{"compound": "InGaAl2O6", "space_group": "R3", "method": "PBEsol", "computed energy band gap [eV]": 2.91}